First-principles data

hexagonal SnNi(11-20) surface [P63/mmc], 13.7 Å thick / vdW-DF2 / density of states within about 0.2 eV of the Fermi level: 0.558 states/eV per atom
tetragonal ZnRh2Ir(1 0 0) surface [I4/mmm], 7.6 Å thick / LDA (VWN) / density of states within about 0.2 eV of the Fermi level: 1.147 states/eV per atom
tetragonal CuNiLaSi2(1 0 0) surface [I-4m2], 4.1 Å thick / DFT-PBEsol (remark: doubtful) / density of states within about 0.2 eV of the Fermi level: 0.681 states/eV per atom
orthorhombic InLa2(0 1 0) surface [Pnma], 11.1 Å thick / DFT-r2SCAN / density of states within about 0.2 eV of the Fermi level: 1.400 states/eV per atom
rhombohedral NbS2 [R3m], two-dimensional crystal, 2-layer stack / HISS / density of states within about 0.2 eV of the Fermi level: 0.496 states/eV per atom
Ca2Mg4Zn [R-3m], (0001) surface, 14.8 Å film / DFT-HSE06 / density of states within about 0.2 eV of the Fermi level: 0.574 states/eV per atom
orthorhombic Ba3Ge4(0 1 0) surface [Immm], 12.4 Å thick / optB88-vdW / density of states within about 0.2 eV of the Fermi level: 0.494 states/eV per atom
tetragonal ZnSr4Ba [P4/mmm] / HISS / density of states within about 0.2 eV of the Fermi level: 1.111 states/eV per atom